With ωB97M-V//ωB97X-D3(BJ), we obtain for the gas-phase dissociation CHFClI⁻ (in loosely held pieces) → CHClI + F⁻ (remark: not checked against measurements) a dissociation energy (T = 0 K) of 2.56 eV.
With ωB97M-V//ωB97X-D3(BJ), we obtain for the gas-phase dissociation Mg(NMe2)(OH)⁻ → Mg(NMe2) + OH⁻ (remark: not checked against measurements) a dissociation energy (T = 0 K) of 3.29 eV.